compound	space group	system	theory	result
β-Ga2O3	C2/m	Hf on Ga's site next to Li on Ga's site, charge +1, spin 1, on the Ga site with 4 O at a mean 1.84 Å and the Ga site with 6 O at a mean 2.00 Å, about C1 symmetry	DD-PBE0 on HSE06 geometries	integrated spin density summed over all Ga sites -0.04 electrons; integrated spin density summed over all Hf sites 0.00 electrons; integrated spin density summed over all Li sites 0.00 electrons; integrated spin density summed over all O sites 2.04 electrons
zinc-blende GaP	F-43m	W on Ga's site, charge +1, spin 1, about Td symmetry	r2SCAN on HSE06 geometries	integrated spin density summed over all Ga sites 0.35 electrons; integrated spin density summed over all P sites 0.24 electrons; integrated spin density summed over all W sites 1.41 electrons
hexagonal GaN	-	manganese–zinc complex (Mn_Ga–Zn_Ga), charge 0, spin 3/2, about Cs symmetry	DD-PBE0 on HSE06 geometries	integrated spin density summed over all Ga sites 0.10 electrons; integrated spin density summed over all Mn sites 2.99 electrons; integrated spin density summed over all N sites -0.10 electrons; integrated spin density summed over all Zn sites 0.00 electrons